In2GaAl3Sb6 (P3m1) by DFT-r2SCAN -> bulk modulus 51 GPa